Simulation summary

Crystal  Case  Theory  Remark  Result
amorphous In-Ga-Zn oxide (In:Ga:Zn = 10:1:1)  O atom (bonded to 2 In and 1 Ga; 2.53 Å from the defect) at an O vacancy holding two H (charge 0; as two H on metals; the missing O was bonded to 2 Ga and 1 Zn; nearest metals Ga at 1.6 Å, Ga at 2.1 Å, Zn at 2.1 Å, Ga at 3.2 Å and In at 3.5 Å)  r²SCAN  not checked against measurements; a learned potential made the glass; includes a lasting rearrangement of the glass; with the core hole its sign may differ  initial-state O 1s binding-energy shift (relative to its element's mean in the defect-free film) -0.01 eV; initial-state O 1s binding-energy shift (relative to the same atom without the defect) -0.39 eV
InGaZnO₄ with an amorphous structure  O atom (neighbours In at 2.11 Å (which has 6 O), In at 2.11 Å (5 O), In at 2.15 Å (6 O); 2.52 Å from the defect) at an O vacancy holding one H (charge -1; as H on metal; the missing O was bonded to 2 In and 2 Zn; nearest metals Zn at 1.8 Å, Zn at 2.0 Å, In at 2.1 Å, In at 2.6 Å and Zn at 3.8 Å)  r²SCAN  not checked against measurements; a learned potential made the glass; it may ionize in a larger cell; metals trap two of the electrons, and in HSE06 such forms are almost never as stable as charge +1; without the cell's charged background, about 0.2 eV higher per unit of positive charge; with the core hole its sign may differ  initial-state O 1s binding-energy shift (relative to its element's mean in the defect-free film) -0.78 eV; initial-state O 1s binding-energy shift (relative to the same atom without the defect) -0.51 eV
non-crystalline In–Ga–Zn oxide with [In]:[Ga]:[Zn] = 1:3:6  O atom (neighbours Ga at 1.81 Å (which has 4 O), Zn at 1.89 Å (4 O), Zn at 1.93 Å (3 O); 3.2 Å from the defect) at an O vacancy holding one H (charge -1; as H on metal; the missing O was bonded to 1 Ga and 3 Zn; nearest metals Zn at 1.7 Å, Ga at 1.8 Å, Zn at 2.1 Å, Zn at 2.1 Å and Ga at 3.4 Å)  r²SCAN  not checked against measurements; a learned potential made the glass; it may ionize in a larger cell; metals trap two of the electrons, and in HSE06 such forms are almost never as stable as charge +1; without the cell's charged background, about 0.2 eV higher per unit of positive charge; with the core hole its sign may differ  initial-state O 1s binding-energy shift (relative to its element's mean in the defect-free film) -0.40 eV; initial-state O 1s binding-energy shift (relative to the same atom without the defect) -0.42 eV
amorphous oxide of In and Ga in the atomic ratio 1:2  O atom (bonded to 3 Ga; 2.89 Å from the defect) at an O vacancy (charge +2; the missing O was bonded to 3 Ga; nearest metals Ga at 2.1 Å, Ga at 2.4 Å, Ga at 2.5 Å, In at 3.2 Å and Ga at 3.3 Å)  r²SCAN  not checked against measurements; a learned potential made the glass; without the cell's charged background, about 0.2 eV higher per unit of positive charge; with the core hole its sign may differ  initial-state O 1s binding-energy shift (relative to its element's mean in the defect-free film) 0.81 eV; initial-state O 1s binding-energy shift (relative to the same atom without the defect) 0.54 eV
amorphous oxide of In and Ga in the atomic ratio 3:1  O atom (bonded to 2 In and 2 Ga; 2.64 Å from the defect) at an O vacancy (charge +2; the missing O was bonded to 2 In and 2 Ga; nearest metals Ga at 2.2 Å, Ga at 2.3 Å, In at 2.3 Å, In at 2.4 Å and Ga at 3.6 Å)  r²SCAN  not checked against measurements; a learned potential made the glass; without the cell's charged background, about 0.2 eV higher per unit of positive charge; with the core hole its sign may differ  initial-state O 1s binding-energy shift (relative to its element's mean in the defect-free film) 0.25 eV; initial-state O 1s binding-energy shift (relative to the same atom without the defect) 0.58 eV
amorphous oxide of In and Zn in the atomic ratio 2:1  O atom (bonded to 4 In; 2.16 Å from the defect) at interstitial H (charge -1; as a hydroxyl; nearest metals Zn at 2.3 Å, In at 2.5 Å, In at 2.7 Å, In at 2.8 Å and In at 2.9 Å)  r²SCAN  not checked against measurements; a learned potential made the glass; it may ionize in a larger cell; metals trap two of the electrons, and in HSE06 such forms are almost never as stable as charge +1; without the cell's charged background, about 0.2 eV higher per unit of positive charge; with the core hole its sign may differ  initial-state O 1s binding-energy shift (relative to its element's mean in the defect-free film) -0.25 eV; initial-state O 1s binding-energy shift (relative to the same atom without the defect) -0.41 eV
non-crystalline In–Ga–Zn oxide with [In]:[Ga]:[Zn] = 3:1:2  O atom (bonded to 3 In and 1 Ga; 3.08 Å from the defect) at an O vacancy holding two H (charge +2; as one H on metal and a hydroxyl; the missing O was bonded to 1 In and 2 Zn; nearest metals Zn at 1.9 Å, Zn at 2.0 Å, In at 2.1 Å, In at 3.3 Å and Ga at 3.4 Å)  r²SCAN  not checked against measurements; a learned potential made the glass; without the cell's charged background, about 0.2 eV higher per unit of positive charge; with the core hole its sign may differ  initial-state O 1s binding-energy shift (relative to its element's mean in the defect-free film) 0.64 eV; initial-state O 1s binding-energy shift (relative to the same atom without the defect) 0.23 eV
amorphous oxide of Ga and Zn in the atomic ratio 5:1  O atom (bonded to 1 Ga and 2 Zn; to 2 Ga and 1 Zn without the defect; 3.64 Å from the defect) at interstitial H (charge +1; as a hydroxyl; nearest metals Ga at 2.4 Å, Zn at 2.5 Å, Ga at 3.0 Å, Ga at 3.1 Å and Ga at 3.2 Å)  r²SCAN  not checked against measurements; a learned potential made the glass; without the cell's charged background, about 0.2 eV higher per unit of positive charge; with the core hole its sign may differ  initial-state O 1s binding-energy shift (relative to its element's mean in the defect-free film) -0.44 eV; initial-state O 1s binding-energy shift (relative to the same atom without the defect) -0.50 eV
amorphous oxide of In and Ga in the atomic ratio 2:1  O atom (bonded to 3 In and 1 Ga; 2.53 Å from the defect) at an O vacancy holding one H (charge -1; as H on metal; the missing O was bonded to 2 In and 1 Ga; nearest metals Ga at 1.9 Å, In at 2.1 Å, In at 2.3 Å, In at 3.2 Å and Ga at 3.3 Å)  r²SCAN  not checked against measurements; a learned potential made the glass; metals trap two of the electrons, and in HSE06 such forms are almost never as stable as charge +1; without the cell's charged background, about 0.2 eV higher per unit of positive charge; with the core hole its sign may differ  initial-state O 1s binding-energy shift (relative to its element's mean in the defect-free film) 0.59 eV; initial-state O 1s binding-energy shift (relative to the same atom without the defect) 0.51 eV
amorphous oxide of In and Zn in the atomic ratio 1:5  O atom (bonded to 4 Zn; 2.81 Å from the defect) at an O vacancy (charge +2; the missing O was bonded to 4 Zn; nearest metals Zn at 1.9 Å, Zn at 2.0 Å, Zn at 2.1 Å, Zn at 2.9 Å and Zn at 3.3 Å)  r²SCAN  not checked against measurements; a learned potential made the glass; without the cell's charged background, about 0.2 eV higher per unit of positive charge; with the core hole its sign may differ  initial-state O 1s binding-energy shift (relative to its element's mean in the defect-free film) -0.26 eV; initial-state O 1s binding-energy shift (relative to the same atom without the defect) 0.13 eV
amorphous In-Zn oxide (In:Zn = 5:1)  O atom (bonded to 3 In; 2.88 Å from the defect) at interstitial H (charge +1; as a hydroxyl; nearest metals In at 2.5 Å, In at 2.6 Å, In at 2.7 Å, In at 2.8 Å and Zn at 2.9 Å)  r²SCAN  not checked against measurements; a learned potential made the glass; without the cell's charged background, about 0.2 eV higher per unit of positive charge; with the core hole its sign may differ  initial-state O 1s binding-energy shift (relative to its element's mean in the defect-free film) -0.06 eV; initial-state O 1s binding-energy shift (relative to the same atom without the defect) -0.23 eV
Ga₂O₃ with an amorphous structure  O atom (bonded to 3 Ga; 2.74 Å from the defect) (the lower in shift of 2 such) at interstitial H (charge -1; as H on metal; nearest metals Ga at 1.6 Å, Ga at 1.8 Å, Ga at 2.8 Å, Ga at 2.8 Å and Ga at 3.0 Å)  r²SCAN  not checked against measurements; a learned potential made the glass; usually not the lowest form at this charge; includes a lasting rearrangement of the glass; without the cell's charged background, about 0.2 eV higher per unit of positive charge; with the core hole its sign may differ  initial-state O 1s binding-energy shift (relative to its element's mean in the defect-free film) -0.49 eV; initial-state O 1s binding-energy shift (relative to the same atom without the defect) 0.18 eV
non-crystalline In–Ga–Zn oxide with [In]:[Ga]:[Zn] = 2:3:1  O atom (bonded to 2 Ga and 1 Zn; 3.69 Å from the defect) at an O vacancy holding one H (charge -1; as H on metal; the missing O was bonded to 1 In, 2 Ga and 1 Zn; nearest metals Ga at 1.6 Å, Ga at 1.8 Å, Zn at 2.5 Å, In at 2.8 Å and Ga at 3.3 Å)  r²SCAN  not checked against measurements; a learned potential made the glass; metals trap two of the electrons, and in HSE06 such forms are almost never as stable as charge +1; without the cell's charged background, about 0.2 eV higher per unit of positive charge; with the core hole its sign may differ  initial-state O 1s binding-energy shift (relative to its element's mean in the defect-free film) -0.06 eV; initial-state O 1s binding-energy shift (relative to the same atom without the defect) -0.16 eV
non-crystalline In–Ga–Zn oxide with [In]:[Ga]:[Zn] = 2:1:2  O atom (bonded to 1 In, 1 Ga and 2 Zn; 3.38 Å from the defect) at an O vacancy (charge +2; the missing O was bonded to 2 In and 1 Ga; nearest metals Ga at 2.0 Å, In at 2.4 Å, In at 2.4 Å, Zn at 3.1 Å and Ga at 3.3 Å)  r²SCAN  not checked against measurements; a learned potential made the glass; without the cell's charged background, about 0.2 eV higher per unit of positive charge; with the core hole its sign may differ  initial-state O 1s binding-energy shift (relative to its element's mean in the defect-free film) 0.89 eV; initial-state O 1s binding-energy shift (relative to the same atom without the defect) 0.01 eV
non-crystalline In–Ga–Zn oxide with [In]:[Ga]:[Zn] = 4:2:3  O atom (bonded to 1 In, 1 Ga and 1 Zn; 2.75 Å from the defect) at an O vacancy with one H 3.5 Å away (charge -1; as H on metal; the missing O was bonded to 3 In and 1 Zn; the metals nearest to the vacant site are In at 1.9 Å, In at 2.2 Å, In at 2.2 Å, In at 2.4 Å and Zn at 2.9 Å)  r²SCAN  not checked against measurements; a learned potential made the glass; it may ionize in a larger cell; metals trap two of the electrons, and in HSE06 such forms are almost never as stable as charge +1; without the cell's charged background, about 0.2 eV higher per unit of positive charge; with the core hole its sign may differ  initial-state O 1s binding-energy shift (relative to its element's mean in the defect-free film) 0.09 eV; initial-state O 1s binding-energy shift (relative to the same atom without the defect) 0.44 eV
amorphous In-Ga-Zn oxide (In:Ga:Zn = 3:2:1)  O atom (bonded to 2 In and 1 Ga; 2.48 Å from the defect) at interstitial H (charge -1; as a hydroxyl; nearest metals Ga at 2.4 Å, Ga at 2.5 Å, Zn at 2.5 Å, In at 2.7 Å and In at 2.7 Å)  r²SCAN  not checked against measurements; a learned potential made the glass; it may ionize in a larger cell; metals trap two of the electrons, and in HSE06 such forms are almost never as stable as charge +1; without the cell's charged background, about 0.2 eV higher per unit of positive charge; with the core hole its sign may differ  initial-state O 1s binding-energy shift (relative to its element's mean in the defect-free film) -0.48 eV; initial-state O 1s binding-energy shift (relative to the same atom without the defect) -0.21 eV
amorphous oxide of Ga and Zn in the atomic ratio 2:1  O atom (bonded to 2 Ga and 1 Zn; to 3 Ga and 1 Zn without the defect; 2.61 Å from the defect) at an O vacancy holding one H (charge +1; as H on metal; the missing O was bonded to 2 Ga and 1 Zn; nearest metals Ga at 1.7 Å, Zn at 2.0 Å, Ga at 2.5 Å, Zn at 2.9 Å and Ga at 3.1 Å)  r²SCAN  not checked against measurements; a learned potential made the glass; includes a lasting rearrangement of the glass; without the cell's charged background, about 0.2 eV higher per unit of positive charge; with the core hole its sign may differ  initial-state O 1s binding-energy shift (relative to its element's mean in the defect-free film) -0.19 eV; initial-state O 1s binding-energy shift (relative to the same atom without the defect) -0.61 eV
amorphous In-Ga-Zn oxide (In:Ga:Zn = 5:1:3)  O atom (neighbours Zn at 2.00 Å (which has 4 O), In at 2.11 Å (5 O), Zn at 2.15 Å (4 O), In at 2.22 Å (5 O); 3.76 Å from the defect) at an O vacancy holding one H (charge -1; as H on metal; the missing O was bonded to 2 In and 2 Zn; nearest metals In at 1.6 Å, In at 2.0 Å, Zn at 2.1 Å, Zn at 3.2 Å and Zn at 3.5 Å)  r²SCAN  not checked against measurements; a learned potential made the glass; metals trap two of the electrons, and in HSE06 such forms are almost never as stable as charge +1; without the cell's charged background, about 0.2 eV higher per unit of positive charge; with the core hole its sign may differ  initial-state O 1s binding-energy shift (relative to its element's mean in the defect-free film) 0.38 eV; initial-state O 1s binding-energy shift (relative to the same atom without the defect) 0.49 eV
non-crystalline In–Ga–Zn oxide with [In]:[Ga]:[Zn] = 1:4:1  O atom (bonded to 3 Ga; 2.95 Å from the defect) at an O vacancy with one H 2.6 Å away (charge -1; as H on metal; the missing O was bonded to 1 In and 2 Ga; the metals nearest to the vacant site are Ga at 1.4 Å, In at 1.9 Å, Ga at 2.1 Å, Zn at 3.1 Å and Ga at 3.4 Å)  r²SCAN  not checked against measurements; a learned potential made the glass; metals trap two of the electrons, and in HSE06 such forms are almost never as stable as charge +1; without the cell's charged background, about 0.2 eV higher per unit of positive charge; with the core hole its sign may differ  initial-state O 1s binding-energy shift (relative to its element's mean in the defect-free film) -0.06 eV; initial-state O 1s binding-energy shift (relative to the same atom without the defect) -0.03 eV
amorphous oxide of In and Ga in the atomic ratio 1:1  O atom (bonded to 2 In and 2 Ga; to 1 In and 2 Ga without the defect; 3.36 Å from the defect) at interstitial H (charge -1; as H on metal; nearest metals Ga at 1.6 Å, In at 2.0 Å, Ga at 2.7 Å, In at 2.7 Å and Ga at 3.3 Å)  r²SCAN  not checked against measurements; a learned potential made the glass; usually not the lowest form at this charge; without the cell's charged background, about 0.2 eV higher per unit of positive charge; with the core hole its sign may differ  initial-state O 1s binding-energy shift (relative to its element's mean in the defect-free film) 0.52 eV; initial-state O 1s binding-energy shift (relative to the same atom without the defect) 0.12 eV
amorphous In-Ga-Zn oxide (In:Ga:Zn = 1:3:2)  O vacancy holding two H (charge 0)  r²SCAN  not checked against measurements; a learned potential made the glass; with the core hole its sign may differ; some sites aren't minima in HSE06; some sites include a lasting rearrangement of the glass  initial-state O 1s binding-energy shift (averaged over the O within 4 Å of the defect, relative to the same atoms without it, mean over 8 sites) 0.03 eV; initial-state O 1s binding-energy shift (averaged over the O within 4 Å of the defect, relative to the same atoms without it, lowest of 8 sites) -0.14 eV; initial-state O 1s binding-energy shift (averaged over the O within 4 Å of the defect, relative to the same atoms without it, highest of 8 sites) 0.17 eV; scatter (1σ) of the initial-state O 1s binding-energy shift (among 8 sites, each averaged over the O within 4 Å of the defect, relative to the same atoms without it) 0.09 eV
non-crystalline In–Ga–Zn oxide with [In]:[Ga]:[Zn] = 2:1:3  O atom (neighbours Zn at 1.96 Å (which has 5 O), Zn at 2.06 Å (4 O), In at 2.17 Å (5 O), In at 2.31 Å (5 O)), quenched, defect-free, sample ID 7  r²SCAN  not checked against measurements; a learned potential made the glass  initial-state O 1s binding-energy shift (relative to its element's mean in the defect-free film) 0.37 eV
amorphous In-Ga-Zn oxide (In:Ga:Zn = 1:2:1)  O atom (bonded to 2 Ga and 1 Zn; 3.01 Å from the defect) at interstitial H (charge -1; as a hydroxyl; nearest metals Zn at 2.2 Å, Ga at 2.2 Å, In at 2.7 Å, Zn at 2.8 Å and Ga at 3.1 Å)  r²SCAN  not checked against measurements; a learned potential made the glass; metals trap two of the electrons, and in HSE06 such forms are almost never as stable as charge +1; without the cell's charged background, about 0.2 eV higher per unit of positive charge; with the core hole its sign may differ  initial-state O 1s binding-energy shift (relative to its element's mean in the defect-free film) 0.25 eV; initial-state O 1s binding-energy shift (relative to the same atom without the defect) -0.08 eV
amorphous oxide of Ga and Zn in the atomic ratio 1:1  O atom (bonded to 1 Ga and 2 Zn; 3.87 Å from the defect) at an O vacancy holding two H (charge +2; as one H on metal and a hydroxyl; the missing O was bonded to 2 Ga and 1 Zn; nearest metals Ga at 1.8 Å, Zn at 2.2 Å, Ga at 2.9 Å, Zn at 3.1 Å and Ga at 3.2 Å)  r²SCAN  not checked against measurements; a learned potential made the glass; without the cell's charged background, about 0.2 eV higher per unit of positive charge; with the core hole its sign may differ  initial-state O 1s binding-energy shift (relative to its element's mean in the defect-free film) -0.50 eV; initial-state O 1s binding-energy shift (relative to the same atom without the defect) 0.04 eV
non-crystalline In–Ga–Zn oxide with [In]:[Ga]:[Zn] = 4:1:1  O atom (neighbours In at 2.14 Å (which has 5 O), In at 2.16 Å (5 O), In at 2.21 Å (5 O), In at 2.23 Å (6 O); 2.68 Å from the defect) at an O vacancy holding one H (charge +1; as H on metal; the missing O was bonded to 4 In; nearest metals In at 2.1 Å, In at 2.2 Å, In at 2.3 Å, In at 2.8 Å and In at 3.8 Å)  r²SCAN  not checked against measurements; a learned potential made the glass; without the cell's charged background, about 0.2 eV higher per unit of positive charge; with the core hole its sign may differ  initial-state O 1s binding-energy shift (relative to its element's mean in the defect-free film) 0.45 eV; initial-state O 1s binding-energy shift (relative to the same atom without the defect) 0.35 eV
amorphous oxide of In and Zn in the atomic ratio 1:3  O atom (of a hydroxyl; neighbours Zn at 2.05 Å (which has 4 O), In at 2.23 Å (6 O), In at 2.27 Å (4 O); H at 0.974 Å; 0.97 Å from the defect) at interstitial H (charge -1; as a hydroxyl; nearest metals In at 2.6 Å, Zn at 2.7 Å, In at 2.7 Å, Zn at 2.9 Å and Zn at 2.9 Å)  r²SCAN  not checked against measurements; a learned potential made the glass; it may ionize in a larger cell; metals trap two of the electrons, and in HSE06 such forms are almost never as stable as charge +1; includes a lasting rearrangement of the glass; without the cell's charged background, about 0.2 eV higher per unit of positive charge; with the core hole its sign may differ  initial-state O 1s binding-energy shift (relative to its element's mean in the defect-free film) 0.73 eV; initial-state O 1s binding-energy shift (relative to the same atom without the defect) 1.05 eV
amorphous oxide of Ga and Zn in the atomic ratio 1:2  O atom (bonded to 2 Ga and 1 Zn; 3.23 Å from the defect) at an O vacancy holding two H (charge 0; as two H on metals; the missing O was bonded to 1 Ga and 3 Zn; nearest metals Ga at 1.8 Å, Zn at 2.1 Å, Zn at 2.2 Å, Zn at 3.1 Å and Zn at 3.2 Å)  r²SCAN  not checked against measurements; a learned potential made the glass; includes a lasting rearrangement of the glass; with the core hole its sign may differ  initial-state O 1s binding-energy shift (relative to its element's mean in the defect-free film) 0.13 eV; initial-state O 1s binding-energy shift (relative to the same atom without the defect) 0.17 eV
amorphous oxide of In and Ga in the atomic ratio 1:5  O atom (bonded to 1 In and 2 Ga; 2.84 Å from the defect) at an O vacancy holding two H (charge 0; as two H on metals; the missing O was bonded to 3 Ga; nearest metals Ga at 1.9 Å, Ga at 2.0 Å, Ga at 2.1 Å, Ga at 3.7 Å and Ga at 3.9 Å)  r²SCAN  not checked against measurements; a learned potential made the glass; with the core hole its sign may differ  initial-state O 1s binding-energy shift (relative to its element's mean in the defect-free film) -0.30 eV; initial-state O 1s binding-energy shift (relative to the same atom without the defect) 0.16 eV